DFT-r2SCAN run on amorphous InGaZnO4, Zn atom (bonded to 4 O; 2.83 Å from the defect) at interstitial H (charge -1; as a hydroxyl; nearest metals Zn at 2.2 Å, Ga at 2.2 Å, Ga at 2.6 Å, Zn at 2.8 Å and In at 3.1 Å) (remark: such values missed their lab check; a learned potential made the glass; metals trap two of the electrons, and in HSE06 such forms are almost never as stable as charge +1; includes a lasting rearrangement of the glass) finished: quadrupole coupling C_Q of ⁶⁷Zn = 28.8 MHz, field-gradient asymmetry η = 0.46
HSE06 on r2SCAN geometries run on non-crystalline In-Zn oxide of metal composition In:Zn = 1:3, Zn atom (bonded to 4 O at 1.93 to 1.98 Å) (the higher in coupling of 2 such), melt-quench model no. 2, without defects (remark: such values missed their lab check; a learned potential made the glass) finished: quadrupole coupling C_Q of ⁶⁷Zn = 8.4 MHz
DFT-r2SCAN run on non-crystalline In-Zn oxide of metal composition In:Zn = 1:2, Zn atom (bonded to 4 O and 1 H; to 4 O without the defect; 1.84 Å from the defect) at interstitial H (charge -1; as H on metal; nearest metals Zn at 1.6 Å, Zn at 1.8 Å, Zn at 2.3 Å, Zn at 3.1 Å and In at 3.3 Å) (remark: such values missed their lab check; a learned potential made the glass; usually not the lowest form at this charge; includes a lasting rearrangement of the glass) finished: quadrupole coupling C_Q of ⁶⁷Zn = 20.1 MHz, field-gradient asymmetry η = 0.71
LAK on r2SCAN geometries run on a-InGaZnO (In:Ga:Zn = 1:1:2), Zn atom (bonded to 4 O at 1.90 to 2.11 Å), melt-quench model no. 1, without defects (remark: such values missed their lab check; a learned potential made the glass) finished: quadrupole coupling C_Q of ⁶⁷Zn = -24.1 MHz
HSE06 on r2SCAN geometries run on a-InGaZnO (In:Ga:Zn = 1:3:6), Zn atom (neighbours O at 1.94, 1.97, 1.99 and 2.02 Å; nearest metal Ga at 2.86 Å; 2.21 Å from the defect) at interstitial H (charge +1; as a hydroxyl; nearest metals Zn at 2.2 Å, Zn at 2.4 Å, Zn at 2.4 Å, Ga at 2.6 Å and Zn at 2.8 Å) (remark: such values missed their lab check; a learned potential made the glass; includes a lasting rearrangement of the glass) finished: quadrupole coupling C_Q of ⁶⁷Zn = 16.2 MHz, field-gradient asymmetry η = 0.78
HSE06 on r2SCAN geometries run on non-crystalline Ga-Zn oxide of metal composition Ga:Zn = 1:5, Zn atom (bonded to 4 O at 1.90 to 2.10 Å), melt-quench model no. 1, without defects (remark: such values missed their lab check; a learned potential made the glass) finished: quadrupole coupling C_Q of ⁶⁷Zn = 38.5 MHz
HSE06 on r2SCAN geometries run on a-InGaZnO (In:Ga:Zn = 1:1:4), Zn atom (bonded to 4 O; 3.23 Å from the defect) at an O vacancy holding two H (charge 0; as two H on metals; the missing O was bonded to 2 Ga and 1 Zn; nearest metals Zn at 1.9 Å, Ga at 1.9 Å, Ga at 2.1 Å, Ga at 3.0 Å and Ga at 3.1 Å) (remark: such values missed their lab check; a learned potential made the glass; includes a lasting rearrangement of the glass) finished: quadrupole coupling C_Q of ⁶⁷Zn = 26.8 MHz